Calculated properties

When an O atom (bonded to 2 In and 1 Ga; to 3 In and 1 Ga without the defect; 3.57 Å from the defect) at an O vacancy (charge 0; the missing O was bonded to 1 In, 1 Ga and 1 Zn; nearest metals Zn at 1.3 Å, Ga at 2.0 Å, In at 2.4 Å, Ga at 3.2 Å and Ga at 3.5 Å) in amorphous InGaZnO4 (cooled at 270 K/ps) is calculated with HSE06 on r²SCAN geometries (remark: such values missed their lab check; a learned potential made the glass), the quadrupole coupling C_Q of ¹⁷O is 4.93 MHz. We ran DFT (r2SCAN) on an O atom (bonded to 2 In and 1 Ga; 3.14 Å from the defect) at an O vacancy (charge +2; the missing O was bonded to 1 In and 2 Ga; nearest metals In at 1.9 Å, Ga at 2.0 Å, Ga at 2.1 Å, In at 3.3 Å and In at 3.4 Å) in a-InGaO (In:Ga = 1:2) (remark: such values missed their lab check; a learned potential made the glass; includes a lasting rearrangement of the glass) and found that its quadrupole coupling C_Q of ¹⁷O is 2.64 MHz and its field-gradient asymmetry η is 0.54. We ran DFT (r2SCAN) on an O atom (bonded to 3 Ga; 2.81 Å from the defect) at an O vacancy holding one H (charge +1; as H on metal; the missing O was bonded to 3 Ga; nearest metals Ga at 1.8 Å, Ga at 2.0 Å, Ga at 2.0 Å, Zn at 3.2 Å and Ga at 3.4 Å) in a-GaZnO (Ga:Zn = 5:1) (remark: such values missed their lab check; a learned potential made the glass; includes a lasting rearrangement of the glass) and found that its quadrupole coupling C_Q of ¹⁷O is 5.22 MHz and its field-gradient asymmetry η is 0.20. When an O atom (bonded to 3 Ga; 3.73 Å from the defect) at interstitial H (charge -1; as a hydroxyl; nearest metals Ga at 2.6 Å, Ga at 2.6 Å, Ga at 2.8 Å, Ga at 2.8 Å and Ga at 2.9 Å) in Ga$_{2}$O$_{3}$ (amorphous) is calculated with HSE06 on r²SCAN geometries (remark: such values missed their lab check; a learned potential made the glass; metals trap two of the electrons, and in HSE06 such forms are almost never as stable as charge +1), the quadrupole coupling C_Q of ¹⁷O is 3.94 MHz. We ran LAK on r²SCAN geometries on an O atom (of a hydroxyl; neighbours Zn at 2.14 Å (which has 5 O), In at 2.15 Å (6 O), In at 2.57 Å (6 O); H at 0.979 Å; 0.98 Å from the defect) at interstitial H (charge +1; as a hydroxyl; nearest metals Zn at 2.4 Å, In at 2.5 Å, In at 2.7 Å, Ga at 3.0 Å and In at 3.0 Å) in amorphous multicomponent oxide with In, Ga and Zn cations in a mole ratio of 3:1:2 (remark: such values missed their lab check; a learned potential made the glass) and found that its quadrupole coupling C_Q of ¹⁷O is -5.42 MHz and its field-gradient asymmetry η is 0.29. We ran HSE06 on r²SCAN geometries on an O atom (bonded to 1 Ga and 2 Zn at 1.82 to 1.94 Å) in amorphous In-Ga-Zn oxide (In:Ga:Zn = 1:1:4) (defect-free, quenched sample 3) (remark: such values missed their lab check; a learned potential made the glass) and found that its quadrupole coupling C_Q of ¹⁷O is 4.20 MHz. We ran DFT (r2SCAN) on an O atom (neighbours Ga at 1.84 Å (which has 4 O), Zn at 1.95 Å (4 O), Zn at 1.95 Å (4 O), Zn at 2.41 Å (4 O); 2.58 Å from the defect) at an O vacancy holding one H (charge +1; as H on metal; the missing O was bonded to 1 In and 2 Zn; nearest metals Zn at 1.8 Å, Zn at 1.9 Å, In at 2.8 Å, Zn at 2.8 Å and Zn at 3.3 Å) in amorphous multicomponent oxide with In, Ga and Zn cations in a mole ratio of 1:1:2 (remark: such values missed their lab check; a learned potential made the glass) and found that its quadrupole coupling C_Q of ¹⁷O is 3.50 MHz and its field-gradient asymmetry η is 0.58. We ran DFT (r2SCAN) on an O atom (bonded to 1 In and 4 Zn; 3.32 Å from the defect) at an O vacancy holding one H (charge +1; as H on metal; the missing O was bonded to 1 In and 3 Zn; nearest metals Zn at 1.9 Å, Zn at 2.0 Å, In at 2.3 Å, Zn at 2.4 Å and Zn at 3.1 Å) in amorphous In-Zn oxide (In:Zn = 1:3) (remark: such values missed their lab check; a learned potential made the glass) and found that its quadrupole coupling C_Q of ¹⁷O is 2.33 MHz and its field-gradient asymmetry η is 0.65. When an O atom (of a hydroxyl; neighbours In at 2.13 Å (which has 4 O), In at 2.39 Å (6 O), In at 2.57 Å (6 O); H at 0.968 Å; 0.97 Å from the defect) at interstitial H (charge +1; as a hydroxyl; nearest metals In at 2.6 Å, In at 2.8 Å, In at 2.8 Å, In at 3.0 Å and Ga at 3.1 Å) in amorphous multicomponent oxide with In, Ga and Zn cations in a mole ratio of 2:1:1 is calculated with DFT (r2SCAN) (remark: such values missed their lab check; a learned potential made the glass), the quadrupole coupling C_Q of ¹⁷O is -6.56 MHz and the field-gradient asymmetry η is 0.80. When an O atom (bonded to 1 In and 2 Ga at 1.93 to 2.13 Å) in a-InGaO (In:Ga = 3:1) (defect-free, melt-quenched sample 1) is calculated with LAK on r²SCAN geometries (remark: such values missed their lab check; a learned potential made the glass), the quadrupole coupling C_Q of ¹⁷O is 4.92 MHz. We ran LAK on r²SCAN geometries on an O atom (bonded to 1 In and 2 Ga at 1.81 to 2.12 Å) in amorphous In-Ga-Zn oxide (In:Ga:Zn = 1:4:1) (defect-free, quenched sample 2) (remark: such values missed their lab check; a learned potential made the glass) and found that its quadrupole coupling C_Q of ¹⁷O is 4.90 MHz. When an O atom (bonded to 2 Ga and 1 Zn; 3.89 Å from the defect) at interstitial H (charge -1; as H on metal; nearest metals Ga at 1.6 Å, Zn at 2.4 Å, Ga at 3.0 Å, Ga at 3.2 Å and Zn at 3.3 Å) in a-GaZnO (Ga:Zn = 1:1) is calculated with HSE06 on r²SCAN geometries (remark: such values missed their lab check; a learned potential made the glass; usually not the lowest form at this charge), the quadrupole coupling C_Q of ¹⁷O is 4.18 MHz. When an O atom (bonded to 2 Ga and 1 Zn; 3.85 Å from the defect) at an O vacancy holding one H (charge +1; as H on metal; the missing O was bonded to 1 In, 1 Ga and 1 Zn; nearest metals Zn at 1.8 Å, In at 2.2 Å, Ga at 2.7 Å, Zn at 3.3 Å and Zn at 3.7 Å) in amorphous In-Ga-Zn oxide (In:Ga:Zn = 1:3:2) is calculated with LAK on r²SCAN geometries (remark: such values missed their lab check; a learned potential made the glass), the quadrupole coupling C_Q of ¹⁷O is 3.78 MHz. We ran LAK on r²SCAN geometries on an O atom (bonded to 1 Ga and 3 Zn; 3.40 Å from the defect) at an O vacancy holding one H (charge -1; as H on metal; the missing O was bonded to 3 In; nearest metals In at 1.4 Å, In at 2.1 Å, In at 2.3 Å, Zn at 2.9 Å and Zn at 3.3 Å) in amorphous In-Ga-Zn oxide (In:Ga:Zn = 4:2:3) (remark: such values missed their lab check; a learned potential made the glass; it may ionize in a larger cell; metals trap two of the electrons, and in HSE06 such forms are almost never as stable as charge +1) and found that its quadrupole coupling C_Q of ¹⁷O is -3.61 MHz. When an O atom (bonded to 2 In, 1 Ga and 1 Zn at 1.92 to 2.26 Å) in amorphous multicomponent oxide with In, Ga and Zn cations in a mole ratio of 2:2:1 (defect-free, melt-quenched sample 7) is calculated with DFT (r2SCAN) (remark: such values missed their lab check; a learned potential made the glass), the quadrupole coupling C_Q of ¹⁷O is 1.85 MHz and the field-gradient asymmetry η is 0.49. We ran r²SCAN with semicore states on an O atom (bonded to 3 Zn at 1.89 to 1.91 Å) in a-InZnO (In:Zn = 1:2) (defect-free, melt-quenched sample 2) (remark: such values missed their lab check; a learned potential made the glass) and found that its quadrupole coupling C_Q of ¹⁷O is 3.91 MHz. We ran LAK on r²SCAN geometries on an O atom (bonded to 4 In; 3.93 Å from the defect) at an O vacancy holding one H (charge -1; as H on metal; the missing O was bonded to 4 In; nearest metals In at 1.7 Å, In at 1.9 Å, In at 2.2 Å, In at 3.1 Å and In at 3.7 Å) in amorphous multicomponent oxide with In, Ga and Zn cations in a mole ratio of 10:1:1 (remark: such values missed their lab check; a learned potential made the glass; it may ionize in a larger cell; metals trap two of the electrons, and in HSE06 such forms are almost never as stable as charge +1) and found that its quadrupole coupling C_Q of ¹⁷O is 1.62 MHz. When an O atom (bonded to 1 In and 3 Ga; 3.40 Å from the defect) at interstitial H (charge -1; as H on metal; nearest metals Ga at 1.7 Å, In at 2.0 Å, Ga at 3.1 Å, Ga at 3.2 Å and Ga at 3.2 Å) in amorphous In-Ga oxide (In:Ga = 1:5) is calculated with DFT (r2SCAN) (remark: such values missed their lab check; a learned potential made the glass; usually not the lowest form at this charge; includes a lasting rearrangement of the glass), the quadrupole coupling C_Q of ¹⁷O is -2.00 MHz and the field-gradient asymmetry η is 0.85. When an O atom (bonded to 4 In at 2.06 to 2.40 Å) in In$_{2}$O$_{3}$ (amorphous) (defect-free, melt-quenched sample 2) is calculated with r²SCAN with semicore states (remark: such values missed their lab check; a learned potential made the glass), the quadrupole coupling C_Q of ¹⁷O is -2.22 MHz. When an O atom (bonded to 1 In and 2 Ga at 1.81 to 2.16 Å) (the lower in coupling of 2 such) in a-InGaO (In:Ga = 1:1) (defect-free, melt-quenched sample 4) is calculated with LAK on r²SCAN geometries (remark: such values missed their lab check; a learned potential made the glass), the quadrupole coupling C_Q of ¹⁷O is 3.68 MHz. When an O atom (bonded to 3 Ga; 3.10 Å from the defect) at an O vacancy holding one H (charge -1; as H on metal; the missing O was bonded to 1 In, 1 Ga and 1 Zn; nearest metals Ga at 1.7 Å, In at 2.1 Å, Zn at 2.5 Å, Ga at 2.9 Å and Ga at 3.1 Å) in amorphous In-Ga-Zn oxide (In:Ga:Zn = 1:2:1) is calculated with HSE06 on r²SCAN geometries (remark: such values missed their lab check; a learned potential made the glass; it may ionize in a larger cell; metals trap two of the electrons, and in HSE06 such forms are almost never as stable as charge +1), the quadrupole coupling C_Q of ¹⁷O is 4.66 MHz. We ran LAK on r²SCAN geometries on an O atom (bonded to 1 In and 2 Ga at 1.88 to 2.17 Å) in amorphous multicomponent oxide with In, Ga and Zn cations in a mole ratio of 3:2:1 (defect-free, melt-quenched sample 1) (remark: such values missed their lab check; a learned potential made the glass) and found that its quadrupole coupling C_Q of ¹⁷O is 3.65 MHz. When an O atom (bonded to 1 In, 1 Ga and 1 Zn; 3.48 Å from the defect) at interstitial H (charge +1; as a hydroxyl; nearest metals Zn at 2.5 Å, Zn at 2.6 Å, In at 2.7 Å, In at 3.0 Å and Zn at 3.3 Å) in amorphous multicomponent oxide with In, Ga and Zn cations in a mole ratio of 5:1:6 is calculated with DFT (r2SCAN) (remark: such values missed their lab check; a learned potential made the glass), the quadrupole coupling C_Q of ¹⁷O is 3.69 MHz and the field-gradient asymmetry η is 0.34. We ran r²SCAN with semicore states on an O atom (bonded to 2 Ga and 1 Zn at 1.84 to 1.98 Å) in a-GaZnO (Ga:Zn = 2:1) (defect-free, melt-quenched sample 2) (remark: such values missed their lab check; a learned potential made the glass) and found that its quadrupole coupling C_Q of ¹⁷O is 5.93 MHz. We ran DFT (r2SCAN) on an O atom (bonded to 1 Ga and 2 Zn; 3.60 Å from the defect) at interstitial H (charge -1; as a hydroxyl; nearest metals Zn at 2.3 Å, Zn at 2.4 Å, Ga at 2.6 Å, Ga at 2.6 Å and Ga at 2.9 Å) in a-GaZnO (Ga:Zn = 1:2) (remark: such values missed their lab check; a learned potential made the glass; metals trap two of the electrons, and in HSE06 such forms are almost never as stable as charge +1; the sign means little, as η is near 1) and found that its quadrupole coupling C_Q of ¹⁷O is 4.97 MHz and its field-gradient asymmetry η is 0.96. When an O atom (bonded to 2 In and 1 Ga at 1.81 to 2.13 Å) in a-InGaO (In:Ga = 2:1) (defect-free, melt-quenched sample 1) is calculated with r²SCAN with semicore states (remark: such values missed their lab check; a learned potential made the glass), the quadrupole coupling C_Q of ¹⁷O is 5.97 MHz. We ran LAK on r²SCAN geometries on an O atom (bonded to 3 In; to 3 In and 1 Ga without the defect; 2.88 Å from the defect) at an O vacancy holding one H (charge +1; as H on metal; the missing O was bonded to 2 In and 2 Zn; nearest metals In at 2.1 Å, In at 2.3 Å, Zn at 2.5 Å, Zn at 3.1 Å and In at 3.7 Å) in amorphous multicomponent oxide with In, Ga and Zn cations in a mole ratio of 2:1:2 (remark: such values missed their lab check; a learned potential made the glass; the sign means little, as η is near 1) and found that its quadrupole coupling C_Q of ¹⁷O is 3.18 MHz. We ran LAK on r²SCAN geometries on an O atom (bonded to 3 In and 1 Ga; 3.17 Å from the defect) at an O vacancy holding two H (charge +2; as one H on metal and a hydroxyl; the missing O was bonded to 2 In, 1 Ga and 1 Zn; nearest metals Ga at 1.8 Å, In at 2.2 Å, Zn at 2.5 Å, In at 2.5 Å and In at 3.6 Å) in amorphous multicomponent oxide with In, Ga and Zn cations in a mole ratio of 2:3:1 (remark: such values missed their lab check; a learned potential made the glass; the sign means little, as η is near 1) and found that its quadrupole coupling C_Q of ¹⁷O is 2.17 MHz.